r2SCAN+rVV10 predicts that a surface Ru atom (bonded to 9 Ru, and to S of the adsorbate; level with the adsorbate-free surface's top heavy atom; one of 2 alike) beside reacted SOCl2 (split into OS (on Ru) and 2 × Cl (on Ru)) on bare Ru(0001) surface (adsorption density 0.99 nm⁻²) (remark: other products may be lower) has a shortest bond length Ru-Ru of 2.62 Å, a longest bond length Ru-Ru of 2.74 Å and a bond length Ru-S (to the adsorbate) of 2.31 Å.

HSE06 on r2SCAN+rVV10 geometries predicts that a t-HfO2 (110) slab in vacuum (P42/nmc, 8 cation layers) (indexed to lattice parameters 3.6, 3.6 and 5.2 Å, clean slab with relaxed in-plane lattice vectors, areas of the bulk-truncated slab) (remark: this method missed its lab check; the k-mesh can miss a band edge) has an ionisation energy (from the bulk band edge, mean of both faces) of 9.11 eV.